DFT results

amorphous-phase InGaZnO4, In atom (bonded to 6 O; 3.25 Å from the defect) at interstitial H (charge -1; as H on metal; nearest metals Zn at 1.6 Å, Zn at 1.8 Å, Ga at 2.6 Å, Zn at 2.7 Å and In at 3.2 Å) | r2SCAN meta-GGA (remark: such values missed their lab check, which had only other elements; a learned potential made the glass; usually not the lowest form at this charge) | ¹¹⁵In quadrupolar coupling constant C_Q: -198 MHz | asymmetry parameter η of the electric field gradient tensor: 0.18